Pt3SSe3Te2 in Cm, #8, +1% equibiaxial strain in (001) by hybrid DFT (HSE06) → density of states within about 0.2 eV of the Fermi energy 0.212 states/eV per atom